Computed values

GeOSc [P4/nmm, no. 129]
functional: r2SCAN
ΔH_f: -2.22 eV atom⁻¹